Q: What does r²SCAN+U give for CrO(PO4) (space group P4_2/mbc, #135)?
A: The total magnetic moment per atom is 0.0 Bohr magnetons per atom.